DFT results

the (110) AsSe2 surface [C2/m] (outermost layer As, subsurface Se, from the bulk band edges) was studied in HSE06, where its electron affinity equals 4.3 eV.

the (001) C16H12CdN10S2 surface [P-1] (outermost layer H, subsurface CH, H, a half-occupied layer of C, a half-occupied layer of C, N, C and C, from the bulk band edges) was studied in HSE06, where its electron affinity equals 1.3 eV.

Within HSE06, the (10-10) Ba2H3Br surface [P-3m1] (outermost layer a half-occupied layer of HBr, subsurface BaH, from the bulk band edges) is found to have an electron affinity of 1.6 eV.

the (11-1) Cu2HgSiSe3S surface [Cm] (outermost layer a half-occupied layer of Hg, subsurface Se, from the bulk band edges) was studied in r²SCAN, where its electron affinity equals 4.5 eV.

Within HSE06, the (101) surface of Ge3Si [P-4m2] (ending in half a plane of Ge over GeSi, from the bulk band edges) is found to have an electron affinity of 4.0 eV.

Within r²SCAN, a (01-15) slab of Th3N4 (thorium(IV) nitride) [R-3m] (outermost layer N, subsurface ThN, from the bulk band edges) is found to have an electron affinity of 1.6 eV.

Within HSE06, the (100) surface of NaSrBO3 [P21/c] (ending in O over O and NaSrB, from the bulk band edges) is found to have an electron affinity of 0.8 eV.

The (101) surface of SrCuTeF [P4/nmm] (ending in Sr over CuF, from the bulk band edges) was studied in r²SCAN, where its electron affinity equals 0.8 eV.

the (010) CsKMo3O10 surface [P-1] (outermost layer K, subsurface O, from the bulk band edges) was studied in HSE06, where its electron affinity equals 1.9 eV.

Within HSE06, the (110) MnSc2O4 surface [Fd-3m] (outermost layer a half-occupied layer of O, subsurface a half-occupied layer of Sc, a half-occupied layer of O and MnScO2, from the bulk band edges) is found to have an electron affinity of 1.7 eV.

Within r²SCAN+U, the (121) surface of TmVO3 [Pnma] (ending in 2 O over 2 O and O, from the bulk band edges) (remark: 4f levels left out) is found to have an electron affinity of 3.3 eV.

the (100) CsTbP4O12 surface [P2_1] (outermost layer O, subsurface O and P, from the bulk band edges) was studied in r²SCAN (remark: 4f levels left out), where its electron affinity equals 2.4 eV.

the (10-14) As2Se2S surface [R-3m] (outermost layer As, subsurface Se, from the bulk band edges) was studied in HSE06, where its electron affinity equals 4.3 eV.

Within r²SCAN, the (111) surface of Ca5CuO6 [C2/m] (ending in Ca2O2 over CaCuO2, from the bulk band edges) is found to have an electron affinity of 2.5 eV.

the (11-20) Bi2NiTiO6 surface [R3] (outermost layer O, subsurface O and O, from the bulk band edges) was studied in HSE06, where its electron affinity equals 2.7 eV.

Within r²SCAN, the (001) surface of Cu2UO2(PO4)2 [C2/m] (ending in half a plane of Cu over O, from the bulk band edges) is found to have an electron affinity of 5.5 eV.

Within r²SCAN, the (111) Mg5CdS6 surface [C2/m] (outermost layer Mg2S2, subsurface MgCdS2, from the bulk band edges) is found to have an electron affinity of 2.8 eV.

the (010) Nd2Ta2O7Cl2 surface [C2/m] (outermost layer Nd2Ta2O7Cl2, subsurface Nd2Ta2O7Cl2, from the bulk band edges) was studied in HSE06 (remark: 4f levels left out), where its electron affinity equals 2.6 eV.

Within r²SCAN, the (101) surface of B2AsP [I-42d] (ending in half a plane of B over As, from the bulk band edges) is found to have an electron affinity of 3.8 eV.

the (001) Ag2Ga2TeSe3 surface [C2] (outermost layer Ag, subsurface Te, from the bulk band edges) was studied in r²SCAN+rVV10, where its electron affinity equals 4.5 eV.

A (11-20) slab of CaCN2 (calcium cyanamide) [R-3m] (outermost layer CaCN2, subsurface CaCN2, from the bulk band edges) was studied in HSE06, where its electron affinity equals 0.4 eV.

Within HSE06, the (101) chalcopyrite ZnSiSb2 surface (outermost layer a half-occupied layer of Sb, subsurface Zn, Sb and Si, from the bulk band edges) is found to have an electron affinity of 3.4 eV.

Within r²SCAN, the (001) LiSi2B surface [P4_2/nmc] (outermost layer Li, subsurface Si, from the bulk band edges) is found to have an electron affinity of 3.0 eV.

A (001) slab of SrZrO3 (SZO) [Cmcm] (outermost layer Sr2O2, subsurface O, from the bulk band edges) was studied in HSE06, where its electron affinity equals -0.1 eV.

Within HSE06, the (11-1) C20H12Cd3N14S6 surface [P-1] (outermost layer S, subsurface S and HS, from the bulk band edges) is found to have an electron affinity of 3.6 eV.

Within r²SCAN+rVV10, the (100) In4AsP3 surface [Amm2] (outermost layer In2P2, subsurface In2AsP, from the bulk band edges) is found to have an electron affinity of 4.5 eV.

Within r²SCAN, the (10-11) surface of Cu6Zn3As4S12 [R3] (ending in Zn (out of ZnS) over S (out of AsS) and Cu, from the bulk band edges) is found to have an electron affinity of 4.1 eV.

Within HSE06, the (10-12) BiHfSbO6 surface [P-31c] (outermost layer 2 O, subsurface O, from the bulk band edges) is found to have an electron affinity of 3.6 eV.

the (110) ScMoO4 surface [Pbcn] (outermost layer O, subsurface Mo, from the bulk band edges) was studied in r²SCAN+U, where its electron affinity equals 4.5 eV.

A (0001) slab of WSeS (tungsten sulfoselenide) [P-3m1] (outermost layer S, subsurface W, S and Se, from the bulk band edges) was studied in HSE06, where its electron affinity equals 4.2 eV.

the (100) SnSbBS4 surface [P2_1] (outermost layer a half-occupied layer of S, subsurface B, from the bulk band edges) was studied in HSE06, where its electron affinity equals 3.9 eV.

the (010) BaMoOF4 surface [Pbcm] (outermost layer 3 F, subsurface Ba, from the bulk band edges) was studied in r²SCAN+U, where its electron affinity equals 3.5 eV.